Computed values

We ran r²SCAN on r²SCAN+rVV10 geometries on a Cl atom (in Cl3MoO; bonded to Mo, and to 2 Mo of the surface; one of 2 alike) of the adsorbed product of the step MoOCl4 → MoOCl3* + Cl* on bare Mo(110) slab (coverage 0.89 per nm²) (remark: the product may have lower forms) and found that its initial-state Bader charge of Cl (no core hole) is -0.63 e, its Bader charge of Cl with the core hole (hole charge included) is -0.09 e and its adsorbate Bader electron gain in the core-hole state (overstates charge transfer) is 0.60.

We ran r²SCAN on r²SCAN+rVV10 geometries on a Cl atom (bonded to Hf; one of 4 alike) of intact adsorbed HfCl4 on Si0.5Ge0.5(100)-(2×1), with one H on each dimer atom (coverage 0.82 per nm²) (remark: one random arrangement of the alloy) and found that its initial-state Bader charge of Cl (no core hole) is -0.58 e, its Bader charge of Cl with the core hole (hole charge included) is 0.11 e, its adsorbate Bader electron gain in the core-hole state (overstates charge transfer) is 0.18 and its difference between the highest and lowest initial-state Cl 2p3/2 shifts of like atoms is 0.17 eV.